DFT results

| crystal | space group | case | experiment | functional | result |
|---|---|---|---|---|---|
| Al4SbAs3 | P-43m | +2.25% (001) biaxial strain | - | GFN1-xTB (tight binding) | average volume per atom 22.9 A^3/atom |
| TlGaSeTe | Fmmm | -0.8% uniaxial strain along [100] | - | GGA-PBEsol | average volume per atom 27.4 A^3/atom |
| HfNbGe2Si2 | C2 | - | - | GGA-PBEsol | calculated E_gap 0.00 eV |
| InGaO3 | R3c | -1.6% (11-20) biaxial strain | unstrained InGaO3 (β-Ga2O3 type, C2/m): band gap 3.3 eV (approximate) | DFT-LDA | calculated E_gap 1.80 eV |
| CdZnSSe | Cm | +3% (010) biaxial strain | - | GGA-PBE | average volume per atom 25.6 A^3/atom |
| Li4SiGeO6 | Cm | +1.2% uniaxial strain along [001] | - | rigid-ion Morse (force field) | strain energy 0.530 meV per atom; uniaxial stress (tension positive) 1.345 GPa |
| BaSnO2S | Pm | on the lattice of BaTiO2S | - | GGA-PBE | calculated E_gap 0.00 eV |
| Ga4P2AsSb | R3m | - | - | GFN1-xTB (tight binding) | average volume per atom 24.4 A^3/atom |
| Zn3PBi | Pmm2 | (001) plane strained biaxially by +2.4%, remaining dimensions unchanged | - | WC | density of states N(E) averaged over approximately EF ± 0.2 eV 0.238 states/eV per atom; average in-plane stress (tensile positive) 2.511 GPa |
| AlH3 | R-3c | - | - | PET-OMat-S+D3(BJ) (machine-learned potential) | G_VRH 44.28 GPa; VRH Young's modulus 89.91 GPa; c11 76.39 GPa; c12 -17.15 GPa; c13 17.69 GPa; c33 112.6 GPa |
| defect chalcopyrite mercury gallium sulfide | I-4 | under uniaxial strain of +2% in the [001] direction | - | PBE+D3(BJ) | hole effective mass (harmonic mean over directions) 0.402 m_0 |
| RhCo4Ni | P3m1 | - | - | BLYP | total magnetic moment per atom 1.28 μ_B/atom |